Calculated properties

| compound | space group | system | theory | result |
|---|---|---|---|---|
| NaBe4P3 | R-3m | on the lattice of NaBe4As3 | r2SCAN | mean distance to the nearest neighbour 2.287 Å; mean distance from the P site to its first shell of neighbours 2.309 Å |
| AlWMo2 | P4/mmm | - | PBEsol | elastic constant C13 199.8 GPa; elastic constant C33 318.1 GPa; elastic constant C44 90.50 GPa; Poisson's ratio (Hill average) 0.346; longitudinal speed of sound in a polycrystal 5.579 km/s; transverse speed of sound in a polycrystal 2.706 km/s |